At the r2SCAN level, Sr2CaCu2 (P4/mbm) shows an electronic density of states near the Fermi level (within about 0.4 eV) of 0.623 states/eV per atom.